Computed values

Crystal	System	Functional	Remark	Result
SiBr2* → SiBr* + Br* on the Si-terminated NbSi2(10-12) surface	-	optB88-vdW//rev-vdW-DF2	the same calculation in rev-vdW-DF2 missed its lab check	activation barrier from the adsorbed reactant 0.07 eV; energy of the transition state relative to the gas-phase reactant -1.96 eV
the reaction Al(C2H5)(EtCp)* → Al(EtCp)* + C2H5* on Al-terminated RuAl(100)	-	rev-vdW-DF2	this method missed its lab check	activation barrier from the adsorbed reactant 0.64 eV
Al(CH3)3Cl* → Al(CH3)3* + Cl* on Cu(111)	-	rev-vdW-DF2	this method missed its lab check; only an estimate, as no saddle converged	activation barrier from the adsorbed reactant 0.17 eV
reaction Ni(CH3CH(CH2)NCHCHNCH(CH3)CH3)(iPr-dad)* → Ni(iPr-dad)* + CH3CH(CH2)NCHCHNCH(CH3)CH3* on Ni-terminated δ-Ni2Si(100) (axes b < a < c)	iPr-dad: 1,4-diisopropyl-1,4-diazabutadiene	r²SCAN+rVV10//rev-vdW-DF2	the same calculation in rev-vdW-DF2 missed its lab check; the barrier may be too low, as DFT didn't follow the whole path	activation barrier from the adsorbed reactant 0.44 eV
CHC* dissociation into CH* and C* on Ru(0001) with 3.9 preadsorbed N atoms per nm²	in-plane cell area 1.02 nm²	rev-vdW-DF2	this method missed its lab check on clean surfaces' barriers; the layer rearranges into a higher form than its reference, and a lower one may exist; the search may have missed a lower arrangement of the layer	activation barrier from the adsorbed reactant 1.20 eV; reverse activation barrier from the separately adsorbed products 0.87 eV; energy of the transition state less that on the clean surface, both relative to the gas 0.94 eV
Al(CH3)ClF* → Al(CH3)F* + Cl* on the Al-terminated Al3Ti(110) surface	-	RPBE//rev-vdW-DF2	-	activation barrier from the adsorbed reactant 0.22 eV; energy of the transition state relative to the gas-phase reactant -0.84 eV
CH2CH(a) → C2H2(a) + H(a) on NiSi(111)-Ni/Si	-	optB88-vdW//rev-vdW-DF2	the same calculation in rev-vdW-DF2 missed its lab check	activation barrier from the adsorbed reactant 1.38 eV
reaction Co(iPr-amd)2* → Co(iPr-amd)* + iPr-amd* on Si-terminated CoSi2(111)	iPr-amd: N,N'-diisopropylacetamidinate	rev-vdW-DF2	this method missed its lab check; the barrier may be far too high, as the path may not begin at the reactant's lowest pose; DFT didn't follow the whole path	activation barrier from the adsorbed reactant 1.11 eV; energy of the transition state relative to the gas-phase reactant -1.53 eV
the reaction SiF3CH3* → SiF2CH3* + F* on Si-terminated Mo3Si(110)	-	r²SCAN+rVV10//rev-vdW-DF2	the same calculation in rev-vdW-DF2 missed its lab check	activation barrier from the adsorbed reactant 0.96 eV; energy of the transition state relative to the gas-phase reactant 0.58 eV
dissociation of adsorbed C2H6 into adsorbed C2H5 and an adsorbed H atom on Si-terminated MnP-type RhSi(011) (axes b < a < c)	-	r²SCAN+rVV10//rev-vdW-DF2	the same calculation in rev-vdW-DF2 missed its lab check	activation barrier from the adsorbed reactant 1.08 eV; energy of the transition state relative to the gas-phase reactant 0.78 eV
reaction Ir(EtCp)(chd)* → Ir(cyclo[CH2CHCHCHCHCH])(EtCp)* + H* on Ir(111) precovered with 7.4 O per nm²	1.61 nm² cell, chd: 1,3-cyclohexadiene	optB88-vdW//rev-vdW-DF2	the same calculation in rev-vdW-DF2 missed its lab check on clean surfaces' barriers; includes a transfer of charge that depends on the cell, and is probably overstated; an adsorbed state may be short-lived	activation barrier from the adsorbed reactant 0.58 eV
bond cleavage in CH2NH2* to yield CH2* and NH2* on the Si-terminated HfSi(210) slab (bulk cell with b < c < a)	-	optB88-vdW//rev-vdW-DF2	the same calculation in rev-vdW-DF2 missed its lab check	activation barrier from the adsorbed reactant 0.91 eV
SiClF* → SiF* + Cl* on the Si-terminated (10-11) surface of hexagonal MoSi2	-	rev-vdW-DF2	this method missed its lab check; the surface itself rearranges	activation barrier from the adsorbed reactant 0.44 eV
elementary step MoO(OH)* → MoO2* + H* on β-Mo2N(001) (Mo/N termination)	-	optB88-vdW//rev-vdW-DF2	the same calculation in rev-vdW-DF2 missed its lab check	activation barrier from the adsorbed reactant 1.01 eV
SiH2F* → SiHF* + H* on the Si-terminated Mo5Si3(110) surface	-	rev-vdW-DF2	this method missed its lab check; the barrier may be too low, as DFT didn't follow the whole path	activation barrier from the adsorbed reactant 0.65 eV
NH3(a) → NH2(a) + H(a) on HfN(100)-Hf/N	-	rev-vdW-DF2	this method missed its lab check; the program warned about an electronic state	activation barrier from the adsorbed reactant 1.02 eV; energy of the transition state relative to the gas-phase reactant -0.05 eV